Calculated properties

Calculations on Zn_Si–Cu_i in diamond cubic silicon (charge +1, spin 1, about C3v symmetry, nucleus: Si with 4 Si at 2.35 to 2.37 Å, 2.35 Å from the atom with the most spin, mean of 6 alike) with HSE06 (remark: the ground state is unsure; probably depends on the cell's size; the isotropic part lacks core polarization) yield a ²⁹Si principal hyperfine coupling constant (smallest in magnitude) of 1.52 MHz, a median-magnitude eigenvalue of A(²⁹Si) of 2.03 MHz and a largest-magnitude principal value of the ²⁹Si hyperfine tensor of -3.83 MHz.